Computed values

Calculations on an As dangling bond (backed by one As, one Ga and one In) with added O near the interface of Al2O3 on As-terminated In0.5Ga0.5As(001) (0.9 Å below the upper Al2O3/As-terminated In0.5Ga0.5As(001) interface (interface 1), in the In0.5Ga0.5As) with HISS (remark: one site in one model; the site was built around H, so may be tight; a lower structure may be missing; the passivant also bonds to other atoms; not checked against measurements) yield an E_pass (vs. O2 molecules, EF at In0.5Ga0.5As midgap, exothermic if negative) of -2.91 eV and a passivation reaction energy (negative if exothermic) from H2O, releasing H2 (Fermi level at mid-gap of In0.5Ga0.5As) of -0.15 eV.